compound	system	theory	remark	TS Mo···Cl distance (bond cleavage) [Å]	imaginary frequency of the transition state (magnitude, rigid slab) [cm-1]	net QTAIM charge on the adsorbate in the transition state [e]	ZPE(TS) − ZPE(reactant state) [eV]
elementary step MoO2Cl* → MoO2* + Cl* on the Si termination of Mo3Si(110) at 8.9 nm⁻² O precoverage	A = 1.35 nm²	rev-vdW-DF2	the layer has a lower arrangement that the search missed; the surface itself rearranges; the layer rearranges into a higher form than its reference, and a lower one may exist	3.98	60	-2.13	-0.01